At the r²SCAN+rVV10 with HSE06 band edges level, a substitutional sulfur impurity at the oxygen site in C2H5NaO6P2Zn (P21/c) (4e Wyckoff site, (x, y, z) = (0.43, 0.08, 0.14)) shows a zero-phonon line (ZPL) for electron capture at q = +1 of 5.73 eV, a Franck–Condon shift for electron capture at charge +1 of 0.98 eV, an average phonon energy for electron capture in charge state +1 of 88 meV, a lower-bound Huang-Rhys factor for capture of an electron by the defect with charge +1 of 11.1, a classical energy barrier to non-radiative electron capture by the defect in charge state +1 of 5.74 eV and a luminescence band maximum for radiative capture of an electron by the defect with charge +1 of 4.75 eV.